First-principles data

| crystal | case | theory | remark | ⁶⁷Zn NMR quadrupolar coupling parameter C_Q [MHz] |
|---|---|---|---|---|
| amorphous InGaZnO$_4$ | Zn atom (bonded to 4 O; 3.28 Å from the defect) at an O vacancy holding one H (charge -1; as H on metal; the missing O was bonded to 2 Ga and 2 Zn; nearest metals Zn at 2.0 Å, Ga at 2.0 Å, Zn at 2.0 Å, Ga at 2.4 Å and Zn at 3.3 Å) | HSE06 on r²SCAN geometries | such values missed their lab check; a learned potential made the glass; metals trap two of the electrons, and in HSE06 such forms are almost never as stable as charge +1; the sign means little, as η is near 1 | 24.3 |